When ZrPt₄Hg₂Au₂ (Imm2) is calculated with MACE-MPA-0 (machine-learned potential), the E_f is -0.21 eV atom⁻¹.

We ran r2SCAN on Sc₅GaTe₄ (I4/m) and found that its E_f is -1.22 eV atom⁻¹.

When ordered Hg₀.₅Mg₀.₂₅Zn₀.₂₅Se (I4̄) is calculated with WC, the E_f is -0.59 eV atom⁻¹.

We ran SevenNet-l3i5 (machine-learned potential) on ordered LaIn₀.₅Ga₀.₅O₃ (P2₁/c) and found that its E_f is -2.59 eV atom⁻¹.

We ran r2SCAN on Zr₃O (R3̄c) and found that its E_f is -1.55 eV atom⁻¹.

When PdAu₃Cu₂In₃ (P6̄2m) is calculated with PET-MAD-S 1.6 (machine-learned potential), the E_f is -0.15 eV atom⁻¹.

We ran r2SCAN on Nb4CoRu3Al2 (C2) and found that its E_f is -0.22 eV atom⁻¹.

When MnCo2Fe3 (P-3m1) is calculated with r2SCAN-L (remark: doubtful: it includes the strain energy of another functional's geometry), the E_f is 0.00 eV atom⁻¹.

We ran rev-vdW-DF2 on VIr2Zn (P4/mmm) (remark: doubtful: it includes the strain energy of another functional's geometry) and found that its E_f is -0.40 eV atom⁻¹.

We ran HSE06 on BaPtZn (P63/mmc) and found that its E_f is -0.72 eV atom⁻¹.

When ordered Sn₀.₈Ge₀.₂S₀.₂Se₁.₈ (Cm) is calculated with rVV10, the E_f is -0.27 eV atom⁻¹.

When WMoC (P3̄m1) is calculated with MACE-MPA-0 (machine-learned potential), the E_f is -0.03 eV atom⁻¹.